Q: What does r²SCAN+U give for Li2Mn3GeO8 (C2/m)?
A: The electron density-of-states effective mass is 0.91 m0, the effective conduction band density of states (300 K) is 2.2e+19 cm⁻³, the splitting between the lowest CB and the next like-spin CB is 0.45 eV, the absolute energy difference between the majority- and minority-spin conduction band edges is 0.42 eV, the effective mass (holes) is 2.4 m0 and the hole density-of-states effective mass is 4.2 m0.

Task: estimate the r²SCAN+rVV10 result for Cu3(TeO3)2F2 (C2/m).
Answer: E_above_hull 88 meV atom⁻¹, cohesive energy of the solid 3.92 eV per atom, volumetric mass density 5.16 g/cm³ and spin-orbit-corrected formation energy per atom -1.118 eV per atom

Task: estimate the r2SCAN result for Zr$_6$FeZn (I4/mmm, tetragonal).
Answer: DOS(E$_F$) 0.76 per eV per atom

Task: estimate the r2SCAN result for La2MgZn2 (P4/mbm).
Answer: lanthanum 5d density of states at the Fermi energy per eV per lanthanum atom 1.43, lanthanum 4f density of states at the Fermi energy per eV per lanthanum atom 0.11 and zinc 3d density of states at the Fermi energy per eV per zinc atom 0.012